Calculated properties

Sb₂Ta [C2/m, No. 12] / DFT-PBEsol / shortest interatomic distance d_min: 2.785 Å
As₂H₅O₁₀P [P1̄, No. 2] / r2SCAN+D3(BJ) / mass per unit volume: 3.384 g/cm^3 / average nearest-neighbor distance: 1.299 Å / a-axis length: 4.538 Å / cell length b: 5.619 Å / lattice parameter c: 7.039 Å / average bond length from As to its 4 closest atoms: 1.704 Å